Simulation summary

| Crystal | Symmetry | Functional | Result |
|---|---|---|---|
| Sn$_2$Nb$_2$O$_7$ | C2/c | hybrid DFT (HSE06) | calculated smallest direct band-gap energy E$_g$,dir 2.02 eV |
| Rb3MnRh2Sn5O16 | P-1 | hybrid DFT (HSE06) | calculated smallest direct band-gap energy E$_g$,dir 2.88 eV |
| corundum-type Mg$_4$Nb$_2$O$_9$ | - | hybrid DFT (HSE06) | calculated smallest direct band-gap energy E$_g$,dir 5.27 eV; calculated E$_g$^SOC 5.25 eV |
| K6OS2 | P-62m | hybrid DFT (HSE06) | calculated smallest direct band-gap energy E$_g$,dir 3.06 eV |
| TeSeO$_5$ | P-1 | hybrid DFT (HSE06) | calculated smallest direct band-gap energy E$_g$,dir 3.57 eV |
| RbAl$_4$Sb$_3$Te$_2$ | P-4m2 | hybrid DFT (HSE06) | calculated smallest direct band-gap energy E$_g$,dir 1.68 eV |
| MgWN$_2$ | R3m | hybrid DFT (HSE06) | calculated smallest direct band-gap energy E$_g$,dir 2.53 eV; calculated E$_g$^SOC 1.57 eV |
| NiHfO$_4$ | P2/c | hybrid DFT (HSE06) | calculated smallest direct band-gap energy E$_g$,dir 1.94 eV |